Simulation summary

amorphous multicomponent oxide with In, Ga and Zn cations in a mole ratio of 1:3:2, O atom (bonded to 1 In, 1 Ga and 1 Zn at 1.81 to 2.17 Å), pristine, quenched model 7 | LAK on r²SCAN geometries (remark: such values missed their lab check; a learned potential made the glass) | nuclear quadrupole coupling constant C_Q of ¹⁷O 4.32 MHz
amorphous indium gallium oxide with an atomic In:Ga ratio of 1:1, O atom (bonded to 4 In; 3.21 Å from the defect) at interstitial H (charge -1; as H on metal; nearest metals Ga at 1.7 Å, Ga at 2.2 Å, In at 2.3 Å, In at 2.9 Å and Ga at 3.1 Å) | LAK on r²SCAN geometries (remark: such values missed their lab check; a learned potential made the glass; usually not the lowest form at this charge; includes a lasting rearrangement of the glass) | nuclear quadrupole coupling constant C_Q of ¹⁷O 1.30 MHz